Task: estimate the optB88-vdW//r2SCAN+rVV10 result for HfCl4 adsorbed on a full inhibitor layer of (dimethylamino)trimethylsilane (bound by SiMe3(NMe2) + H* → SiC3H9* + C2H7N; 2.5 per nm²) on α-cristobalite SiO2(101) with 4.9 single silanols per nm² (1.63 nm² cell) (remark: not checked against measurements).
Answer: molecular adsorption energy (negative if bound) -0.51 eV

Q: What does r2SCAN+rVV10 give for H2 adsorbed on a full inhibitor layer of pyrrole (bound by pyrrole → C4H4N* + ½ H2; 3.9 per nm²) on clean TiN(100) (surface cell area 1.78 nm²) (remark: this method missed its lab check on layers' densities and losses; includes a rearrangement of the surface)?
A: The molecular adsorption energy (negative if bound) is -0.15 eV.

Q: What does optB88-vdW//r2SCAN+rVV10 give for tricarbonyl(trimethylenemethane)ruthenium adsorbed on a full inhibitor layer of octylphosphonic acid (bound by OctPO3H2 → PC8H18O3* + ½ H2; 5.4 per nm²), less one molecule per cell, on clean Cu(111) (surface cell area 1.48 nm²) (remark: not checked against measurements; the reference layer relaxed to a lower form)?
A: The molecular adsorption energy (negative if bound) is -0.52 eV.

Q: What does r2SCAN+rVV10 give for HfCl4 adsorbed on a full inhibitor layer of pinacolborane (bound by HBpin + H* → BC6H12O2* + H2; 3.3 per nm²) on a-HfO2 with a surface OH coverage of 6.7 per nm² (surface cell area 1.19 nm²) (remark: not checked against measurements; one patch of a glass that a learned potential made)?
A: The molecular adsorption energy (negative if bound) is -0.44 eV.